DFT results

Crystal & Symmetry & System & Method & Remark & Result \\
\hline
PtOF2 & Pca21 & holes & HSE06 with spin–orbit coupling & The holes are so heavy that they may hop rather than move in bands, which the calculation assumes & maximum power factor per unit relaxation time (PF/τ) at 300 K 7.2 ×10¹⁰ W/(m K² s); maximum power factor per unit relaxation time (PF/τ) at 600 K 10 ×10¹⁰ W/(m K² s); maximum power factor per unit relaxation time (PF/τ) at 900 K 11 ×10¹⁰ W/(m K² s) \\
ordered W$_{0.5}$Mo$_{0.5}$S$_2$ & Cmm2 & valence-band holes & HSE06 with spin–orbit coupling & - & maximum power factor divided by relaxation time at 300 K with a Seebeck coefficient magnitude of at least 100 μV/K 3.6 ×10¹⁰ W/(m K² s); maximum power factor divided by relaxation time at 600 K with a Seebeck coefficient magnitude of at least 100 μV/K 10 ×10¹⁰ W/(m K² s); maximum power factor divided by relaxation time at 900 K with a Seebeck coefficient magnitude of at least 100 μV/K 23 ×10¹⁰ W/(m K² s) \\